Simulation summary

Within r2SCAN, an O vacancy–NH complex near the amorphous SiO2/amorphous InGaZnO4 interface (model 2) (z = 1.3 Å into amorphous InGaZnO4, with z = 0 at interface 2) (remark: one site in one model; a lower structure may be missing; the passivant doesn't stay bonded at the defect; includes a wider rearrangement of the stack; an unsure charge correction; not checked against measurements) is found to have an energy released on binding a free NH radical with the Fermi level at the top of the amorphous InGaZnO4 valence band of 6.85 eV.